DFT results

According to r²SCAN, a Zn atom (bonded to 4 O; to 3 O without the defect; 2.83 Å from the defect) at an O vacancy (charge +2; the missing O was bonded to 1 In, 1 Ga and 1 Zn; nearest metals Ga at 2.1 Å, In at 2.4 Å, Zn at 2.4 Å, Zn at 2.8 Å and In at 3.2 Å) in reduced-density amorphous InGaZnO₄ (ρ = 5.24 g cm⁻³) (remark: not checked against measurements; a learned potential made the glass; without the cell's charged background, about 0.2 eV higher per unit of positive charge; with the core hole its sign may differ) has a ΔE_B(Zn 1s, initial state) with respect to the pristine-film Zn average of 0.46 eV and an initial-state zinc 1s core-electron binding energy minus that of the same atom without the defect of -0.12 eV.